Calculations on a (121)-oriented Zr4Ir surface in I4/m with r²SCAN yield a surface energy of 1.62 J m⁻². Calculations on a (10-12)-oriented ScNi2Ge surface in P63/mmc (NSP calculation) with r²SCAN yield a surface energy of 1.73 J m⁻². With r²SCAN+rVV10, we obtain for a (001)-oriented Ag2BeSnS4 surface in I-42m a surface energy of 0.69 J m⁻². With r²SCAN+rVV10, we obtain for the (20-3) surface of Ge3SbTe6 in P21/m a surface energy of 0.23 J m⁻². With r²SCAN, we obtain for the (115) surface of Ti2Ge3Si in Amm2 a surface energy of 1.37 J m⁻². Calculations on a (001)-oriented Ag2MgSnTe4 surface in I-42m with r²SCAN+rVV10 yield a surface energy of 0.31 J m⁻². Calculations on a (001)-oriented Ta2Be surface in I4/mcm with r²SCAN yield a surface energy of 3.06 J m⁻². With r²SCAN, we obtain for the (001) surface of Cr5SiB2 in I4/mcm a surface energy of 2.54 J m⁻². Calculations on a (510)-oriented CdGa4Sb4Se surface in Cm with r²SCAN yield a surface energy of 0.50 J m⁻². With r²SCAN, we obtain for a (111)-oriented La2ZnO4 surface in Cmce a surface energy of 0.92 J m⁻². Calculations on a (20-3)-oriented Sr3CaTi4O12 surface in C2 with r²SCAN yield a surface energy of 1.10 J m⁻². Calculations on the (110) surface of Mo3Mn3B8 in Pmm2 with r²SCAN yield a surface energy of 2.12 J m⁻². With r²SCAN+rVV10, we obtain for a (113)-oriented CaBe2Ge2-type GdIr2Si2 surface a surface energy of 2.12 J m⁻². Calculations on the (10-12) surface of W5Si3N in P63/mcm with r²SCAN yield a surface energy of 1.75 J m⁻². With r²SCAN+rVV10, we obtain for the (11-20) surface of SmAl3Br12 in P3121 (remark: may be polar) a surface energy of 0.28 J m⁻². With r²SCAN, we obtain for a (321)-oriented Y12Ni6Cd surface in Im-3 a surface energy of 1.17 J m⁻². Calculations on a (110)-oriented TaIr8 surface in I4/mmm with r²SCAN yield a surface energy of 2.99 J m⁻². With r²SCAN, we obtain for a (110)-oriented Y4IrCd surface in F-43m a surface energy of 1.21 J m⁻². Calculations on the (20-21) surface of 6H-BaFeO3 in P63/mmc with r²SCAN yield a surface energy of 1.07 J m⁻². With r²SCAN, we obtain for a (10-1)-oriented Pt6Si5 surface in P21/m a surface energy of 1.67 J m⁻². Calculations on a (103)-oriented Nb5GaC2 surface in Immm with r²SCAN yield a surface energy of 2.23 J m⁻². Calculations on a (13-3)-oriented HgCd2Te3 surface in Cc with r²SCAN yield a surface energy of 0.23 J m⁻². With r²SCAN+rVV10, we obtain for a (01-12)-oriented TiW7 surface in R-3m a surface energy of 4.09 J m⁻². With r²SCAN, we obtain for a (001)-oriented SrZnB2O5 surface in C2 (remark: may be polar) a surface energy of 1.50 J m⁻². Calculations on a (110)-oriented ordered Hf0.125Zr0.875 surface in Immm with r²SCAN yield a surface energy of 1.89 J m⁻². With r²SCAN, we obtain for a (10-10)-oriented LuBiO3 surface in R3c a surface energy of 1.00 J m⁻². Calculations on the (10-12) surface of ScSe in P63/mmc with r²SCAN yield a surface energy of 0.93 J m⁻². Calculations on a (110)-oriented Sr3Bi5O12 surface in Ia-3d with r²SCAN (remark: perhaps lowered by a distortion) yield a surface energy of 0.21 J m⁻². With r²SCAN, we obtain for a (11-20)-oriented wurtzite ZnTe surface in P63mc a surface energy of 0.27 J m⁻². In the lab, ZnTe (F-43m) shows a surface energy of 0.56 J/m² ((110) face, fracture energy, fracture experiments). With r²SCAN, we obtain for a (21-31)-oriented CaCdSn surface in P-62m a surface energy of 0.78 J m⁻². Calculations on a (101)-oriented weberite Pb2Sb2O7 surface in Ima2 with r²SCAN yield a surface energy of 0.95 J m⁻². Calculations on a (110)-oriented Zr2Si surface in I4/mcm with r²SCAN yield a surface energy of 2.32 J m⁻².